Simulation summary

When NiBrI (#160) ((0001) plane strained biaxially by +2%) is calculated with rev-vdW-DF2, the largest local magnetic moment (spin contribution) is 1.240 Bohr magnetons, the E_strained − E_unstrained is 5.601 meV per atom and the ⟨σ_∥⟩ (tension positive) is 1.785 GPa.